Simulation summary

At the PBEsol+DMFT level, Sc substituting for Ti in YTi2Co3 in P4/mmm (1 in 8) shows a long-time d-shell moment in the paramagnet (maximum over sites) of 0.415 μ_B and a highest instantaneous on-site magnetic moment of the d electrons of 1.621 μ_B.

At the LDA level, CuIn2 in Fm-3m shows a near-Fermi-level density of states (DOS, window half-width ≈ 0.4 eV) of 0.314 states/eV per atom.

According to PBEsol, Ge5Si in P-6m2 has a calculated energy of the lowest unoccupied state relative to the highest occupied state of 0.000 eV.

At the MGGAC level, Mg4In3 in Immm shows a near-Fermi-level density of states (DOS, window half-width ≈ 0.2 eV) of 0.368 states/eV per atom.

According to LDA, neutral interstitial Te (Te_{i}) in Nb3WSeTe7 in Cm (36-atom supercell, elemental reference states) (remark: doubtful: it includes the strain energy of another functional's geometry) has a defect formation energy of 1.4 eV.

At the PBEsol level, Ce4N2Se3 (010) in C2/c (9.9 Å thin film) shows an E_vac − EF of 2.5 eV.

According to HISS, a two-dimensional structure of Mn2NiO8 in P-3 (3-layer stack) has an E_vac − E_CBM of 7.1 eV.

According to HSE06, a substitutional Si impurity at the Al site (Si_{Al}) in Ga3AlPAs3 in Pmm2 (substitution level 1/4) has a substitution energy of 2.4 eV.